Computed values

Task: estimate the DFT-r2SCAN result for fluorine incorporated in place of oxygen in an amorphous InGaZnO4 network quenched at 3 kelvin per picosecond (where the removed O had bonds to Ga (1.90 Å), Zn (1.92 and 2.01 Å) and In (2.30 Å)) (remark: a learned potential made the glass; not checked against measurements; one site in one model; a lower form of another sort isn't counted).
Answer: (+/-) charge transition level below the CBM -1.28 eV

Q: What does DD-PBE0 give for interstitial O in amorphous Ga2O3 (at a site where it rests at charge 0 as a peroxide ion, with O bonded to Ga at 1.95 Å, Ga at 2.10 Å, and O bonded to Ga at 1.93 Å, Ga at 2.01 Å) (remark: a learned potential made the glass; not checked against measurements, and a related check on crystals missed; one site in one model)?
A: The (0/2-) charge transition level below the CBM is 2.14 eV and the (0/2-) charge transition level above the VBM is 2.78 eV.

Q: What does DFT-HSE06 give for F on O's site in amorphous Ga-Zn oxide (Ga:Zn = 5:1) (at an O site originally bonded to Ga at 1.85 Å, Ga at 1.85 Å, Ga at 1.89 Å) (remark: a learned potential made the glass; not checked against measurements; one site in one model; the ion has left its site, so it's more like an interstitial near a neutral vacancy; a lower form of another sort isn't counted)?
A: The (+/-) charge transition level below the CBM is 0.31 eV.

Q: What does HISS give for interstitial H in amorphous In-Ga-Zn oxide (In:Ga:Zn = 1:3:6) (154-atom sample no. 7) (remark: a learned potential made the glass; not checked against measurements)?
A: The (+1/-1) CTL below the CBM (minimum-energy site for each charge, hydridic H only at -1) is 0.03 eV and the EC − ε(+1/-1) with each charge state at its lowest-energy site is 0.04 eV.